W2CrTeO12 (P1), neutral vacant W site (5-fold site), 32-site supercell
functional: r²SCAN+rVV10
total spin moment m_s of the cell: 6 μB
maximum local spin moment: 1.692 μB

Mg2SiO4 (P-3m1), Mn substituting for Si, 1 in 6
functional: r²SCAN+rVV10
total spin moment m_s of the cell: 3 μB
maximum local spin moment: 2.414 μB